{"formula": "TaPt5", "sg": "C2/m, No. 12", "case": "(001) in-plane biaxial strain of -3%", "xc": "MACE-MPA-0 (machine-learned potential)", "elastic strain energy [meV atom⁻¹]": 32.91, "avg. in-plane stress (+ = tension) [GPa]": -11.17}
{"formula": "Sc2AsTe", "sg": "P63/mmc, No. 194", "xc": "PBEsol", "electron-phonon resistivity at 300 K [micro-ohm cm]": 24}